Crystal	Case	Method	Remark	Si 2p3/2 BE (vs. E_vac of the adsorbate-free surface, one-point calibration to experiment) [eV]	Si 2p3/2 chemical shift referenced to the substrate's own Si 2p3/2 line [eV]	ΔBE_initial(Si 2p3/2) vs. substrate peak [eV]	Final-state term of ΔE_B(Si 2p3/2) relative to the substrate peak [eV]
H-terminated Si(111) (one H per top-layer Si atom)	surface Si atom (bonded to 3 Si, and to Hf of the adsorbate; 0.1 Å above the adsorbate-free surface's top heavy atom) beside the adsorbed product of the step Si-H* + HfCl4 → Si-HfCl3* + HCl, coverage 0.87 per nm²	r2SCAN ΔSCF on r2SCAN+rVV10 geometries	its lab check passed, but had no case like this; the product may have lower forms	103.75	-0.24	-0.28	0.04